DFT results

We ran HSE06 on r2SCAN geometries on an In atom (neighbours O at 2.04, 2.05, 2.05 and 2.15 Å; nearest metal Ga at 3.10 Å; 4.89 Å from the defect) at an O vacancy (charge +1; the missing O was bonded to 1 In and 2 Ga; nearest metals In at 1.9 Å, Ga at 1.9 Å, Ga at 2.3 Å, Ga at 3.1 Å and Ga at 3.7 Å) in a-InGaO (In:Ga = 1:2) (remark: not checked against measurements; a learned potential made the glass; this method's Ga and In couplings were 30 to 70% too small in two measured radicals; the isotropic part lacks core polarization; this form is never the stable one in HSE06) and found that its isotropic hyperfine parameter a for In-115 is 93.0 MHz, its ¹¹⁵In HFCC (smallest-magnitude principal component) is 91.0 MHz, its intermediate-magnitude principal value of the ¹¹⁵In hyperfine tensor is 91.0 MHz and its A_max(¹¹⁵In) (hyperfine principal value of largest magnitude) is 96.0 MHz. We ran r2SCAN+rVV10//rev-vdW-DF2 on AlHI₂(ads) → AlHI(ads) + I(ads) on IrAl(110) with mixed Al/Ir termination (remark: the same calculation in rev-vdW-DF2 missed its lab check; a bond is so stretched that an adsorbate may be little more than its pieces; the barrier may be too low, as DFT didn't follow the whole path) and found that its Ea from the adsorbed reactant is 0.27 eV. When Fe on Ga's site near the interface of amorphous SiO2 on amorphous InGaZnO4 (model 2) (4.1 Å into the amorphous InGaZnO4 from interface 1) is calculated with HSE06 (remark: one site in one model; the glass itself may hold the carrier; this method missed its lab check), the defect level (+1/0) above EV of a-InGaZnO₄ is 0.67 eV. We ran LAK on r2SCAN geometries on a Zn atom (neighbours O at 1.84, 1.89 and 2.13 Å; nearest metal Ga at 2.72 Å; 2.14 Å from the defect) at an O vacancy holding one H (charge 0; as H on metal; the missing O was bonded to 2 Ga and 2 Zn; nearest metals Ga at 1.6 Å, Ga at 1.7 Å, Zn at 2.1 Å, Zn at 2.4 Å and Zn at 2.9 Å) in amorphous Ga-Zn oxide (Ga:Zn = 1:1) (remark: not checked against measurements; a learned potential made the glass; the isotropic part lacks core polarization; this form is never the stable one in HSE06) and found that its ⁶⁷Zn Fermi contact coupling constant is 96.0 MHz, its smallest-magnitude principal component of the zinc-67 hyperfine interaction is 86.0 MHz, its ⁶⁷Zn hyperfine coupling Ayy (intermediate-magnitude principal value) is 89.0 MHz and its ⁶⁷Zn hyperfine coupling Azz (largest-magnitude principal value) is 114 MHz. When an O atom (bonded to 1 In, 1 Ga and 2 Zn; 3.68 Å from the defect) at interstitial H (charge -1; as a hydroxyl; nearest metals Ga at 2.4 Å, In at 2.5 Å, Zn at 2.6 Å, In at 2.7 Å and Zn at 2.7 Å) in amorphous InGaZnO4 (cooled at 270 K/ps) is calculated with LAK on r2SCAN geometries (remark: such values missed their lab check; a learned potential made the glass; it may ionize in a larger cell; metals trap two of the electrons, and in HSE06 such forms are almost never as stable as charge +1; includes a lasting rearrangement of the glass), the ¹⁷O NMR quadrupolar coupling parameter C_Q is 1.92 MHz. When the gas-phase dissociative electron attachment e⁻ + GeH3Ph → GeH2Ph⁻ + H is calculated with PBE0-D3(BJ)//ωB97X-D3(BJ) (remark: not checked against measurements), the Eth (thermochemical, 0 K) is 1.70 eV. When an isolated pair of neutral Ar and Sb atoms (lowest electronic state found, relative to the separate atoms) is calculated with scalar-relativistic CCSD(T) (remark: not checked against measurements), the V(r = 0.4 Å) is 3031.7 eV, the V(r = 0.45 Å) is 2207.3 eV, the V(r = 0.5 Å) is 1655.8 eV, the V(r = 0.6 Å) is 981.5 eV, the V(r = 0.7 Å) is 584.3 eV and the V(r = 0.8 Å) is 363.8 eV. We ran RPBE//rev-vdW-DF2 on the reaction CH3CHC(O)CHCHCHCH* + O* → CH2CHC(O)CHCHCHCH* + OH* on Ni(111) (remark: not checked against measurements; close to its periodic image, so may depend on the cell's size) and found that its energy change of the surface reaction, each species adsorbed on its own is 0.19 eV. When a C atom (in C2H3O2; bonded to 2 O and C) of reacted acetic acid (split into C2H3O2 (on Y) and H (on O)) on bare (111) surface of cubic bixbyite Y₂O₃ (coverage 0.52 per nm²) is calculated with r2SCAN on r2SCAN+rVV10 geometries (remark: other products may be lower; less sure, as electrons probably drifted into a level that the hole pulls down), the final-state partial charge on C from Bader analysis, including the charge of the core hole is 0.45 e and the Bader electron gain ΔN of the adsorbate in response to core ionization (overestimates the transferred charge) is 0.36. When antipolar orthorhombic (Pbca) ZrO2 with La on 12.5% of the cation sites and compensating vacancies on 3.12% of the O sites, with the dopants filling adjacent cation planes in turn, normal to the polar phase's c axis (stress-free, Zr28La4O62 cell) is calculated with HSE06 on r2SCAN+rVV10 geometries (remark: not checked against measurements; the antipolar phase is strongly distorted), the computed Eg (counting any defect levels) is 5.2 eV. When dissociative ionization of gaseous BClI into BI + Cl⁺ + 2 e⁻ by electron impact is calculated with PBE0-D3(BJ)//ωB97X-D3(BJ) (remark: not checked against measurements), the Eth (thermochemical, 0 K) is 16.97 eV. When one oxygen atom introduced into the amorphous Ti₃₅Al₁₅N₅₀ structure (mean over cells, without zero-point energy) is calculated with RPBE on rescaled r2SCAN geometries (remark: not checked against measurements; the glass itself settled at a saddle, which makes this unsure; leaves out a cell with no converged saddle; for H in metallic glasses such barriers are mostly above the measured ones; a learned potential made the glass), the permeability activation energy EΦ per atom referenced to ³O₂(g) is -1.37 eV.